First-principles data

## gallium arsenide (GaAs)
HSE06@PBE results
theoretical bandgap: 1.23 eV
measured: band gap 1.42 eV (sphalerite, 298 K)

## rock salt YN (space group Fm-3m), (001) surface, thickness t = 9.7 Å
PBEsol results
ionization potential (IP): 3.23 eV

## AgAl (space group P-6m2), Pd substituting for Ag, 12.5% Pd
PBE results
lattice parameter a: 2.966 Å
lattice constant c: 4.357 Å
doped-site bond distance d_avg, averaged over the 12 nearest neighbours: 2.839 Å
ΔV/V (per-atom volumes): -1.824 %

## sodium iodide (NaI) (space group F-43m)
PET-OMat-S (machine-learned potential) results
VRH shear modulus G: 1.80 GPa
Hill-averaged Young's modulus: 5.10 GPa
elastic modulus C11: 11.98 GPa
elastic modulus C12: 10.22 GPa
elastic modulus C44: 2.88 GPa
measured: NaI (Fm-3m): shear modulus 8.5 GPa (polycrystal, 298 K), Young's modulus 22 GPa